Simulation summary

LAK on r2SCAN geometries predicts that a Ga atom (neighbours O at 1.83, 1.85 and 1.92 Å; nearest metal Ga at 2.79 Å; 1.84 Å from the defect) with the most spin in its sphere at an O vacancy holding one H (charge 0; as H on metal; the missing O was bonded to 2 Ga and 1 Zn; nearest metals Ga at 1.6 Å, Ga at 1.8 Å, Zn at 2.2 Å, Ga at 2.9 Å and Ga at 3.1 Å) in amorphous oxide of Ga and Zn in the atomic ratio 5:1 (remark: not checked against measurements; a learned potential made the glass; it may ionize in a larger cell; the isotropic part lacks core polarization; this form is never the stable one in HSE06) has a ⁶⁹Ga isotropic HFC constant of 3190 MHz, a smallest-magnitude principal value of the ⁶⁹Ga hyperfine tensor of 3111 MHz, an intermediate-magnitude ⁶⁹Ga A-tensor principal component of 3115 MHz and a ⁶⁹Ga hyperfine principal value (largest in magnitude) of 3344 MHz.
PBE0-D3(BJ) predicts that gaseous Hf(OMe)4(OH2) has a shortest Hf–O bond distance between the central atom and a ligand of 1.914 angstrom, a r_max(Hf–O), central atom to ligand of 2.408 angstrom, an intrinsic atomic orbital (IAO) charge of the central Hf atom of 1.59 e and a Bader charge of the central Hf atom of 2.70 e.
B3LYP-D4/C-PCM predicts that the second intermediate minimum on the reaction path for Si–N bond rupture by H2O with NH3 assistance in the water-solvated SiN_x model cluster SiF3-NHSiH3 (3 further explicit waters, etchant at 1 mol/L, associative path; at this point: adduct) has a Si(central)–N(leaving) bond length of 1.736 angstrom, a Si–O bond distance (new bond) of 1.679 angstrom and an angle θ between the newly formed bond and the bond to the leaving group (LG) of 125 °.
r2SCAN+rVV10 predicts that the reaction Si-H* + GeH4 → Si-GeH3* + H2 on Si0.5Ge0.5(100)-(2×1), with one H on each dimer atom (1.22 nm² cell) (remark: this method missed its lab check on barriers; one random arrangement of the alloy; other bonds change too) has a transition-state energy relative to the adsorbed state of 2.31 eV and a transition-state energy referenced to the reactants at infinite separation of 2.10 eV.
r2SCAN-D4//ωB97X-D3(BJ) predicts that Br atom loss from gaseous SbF2Br to form SbF2 (remark: not checked against measurements) has a 0 K bond dissociation energy of 3.12 eV.
r2SCAN meta-GGA predicts that Zn solute atom at the [001] symmetric tilt Σ5 (310) grain boundary in face-centred cubic Rh (one solute atom per 0.91 nm²) (remark: only its sign was checked against measurements) has a Rice-Wang strengthening energy per solute atom (positive = strengthening, negative = embrittling), solute left at its as-cleaved site of -0.18 eV and a solute-induced change in work of separation, without solute migration to a more stable surface site of -0.03 J m⁻².
r2SCAN ΔSCF on r2SCAN+rVV10 geometries predicts that a C atom (in C4H12NSi; bonded to 3 H and Si; C-Si 1.86 Å) of the adsorbed product of the step SiMe2(NMe2)2 → SiMe2(NMe2)* + NMe2* on bare α-Al2O3(0001) (coverage 0.73 per nm²) (remark: not checked against measurements; the product may have lower forms) has a C 1s XPS chemical shift vs. C bonded to 3 H and one Si in gas-phase BDMADMS of -0.51 eV, an initial-state contribution to ΔEB(C 1s), referenced to the C site with one Si and 3 H neighbors in Si(CH3)2[N(CH3)2]2(g) of 0.37 eV and a final-state effect on the carbon 1s binding energy shift measured from C with 3 H and one Si as bonded neighbours in Me2Si(NMe2)2 vapour of -0.88 eV.
PBE0-D3(BJ)//ωB97X-D3(BJ) gives the gas-phase dissociative ionization e⁻ + MoO2Cl2(py) → MoO2Cl(py)⁺ + Cl + 2 e⁻ (py: pyridine) (remark: not checked against measurements) a thermodynamic energy threshold E_thr at 0 K of 10.14 eV.